Calculated properties

Q: What does DFT-PBEsol give for ordered W$_{0.5}$Mo$_{0.5}$O$_{3}$ (I4/mmm) (at 5 gigapascals)?
A: The average volume per atom is 13 A^3/atom.

Task: estimate the GFN1-xTB (tight binding) result for Ge$_{6}$Si$_{5}$C (P3m1) (at 20 gigapascals).
Answer: average volume per atom 18 A^3/atom

Task: estimate the DFT-PBE result for ScAlGaN$_{3}$ (P3m1).
Answer: average volume per atom 10 A^3/atom

Q: What does PET-MAD-S 1.6 (machine-learned potential) give for Hf2CN (Pmmn) (-0.8% biaxial strain in the (100) plane)?
A: The average volume per atom is 12 A^3/atom.

Task: estimate the PET-MAD-S 1.6 (machine-learned potential) result for NaHV$_{2}$O$_{6}$ (R3).
Answer: average volume per atom 11 A^3/atom

Task: estimate the optB88-vdW result for TiSi (Cmmm) ((001) plane strained biaxially by -3%).
Answer: average volume per atom 14 A^3/atom

Task: estimate the PET-OMat-S (machine-learned potential) result for NiCuAl (P3m1).
Answer: average volume per atom 12 A^3/atom

Q: What does DFT-PBE give for CoPdSi$_{2}$ (P2$_{1}$) ((100) plane strained biaxially by +2%)?
A: The average volume per atom is 13 A^3/atom.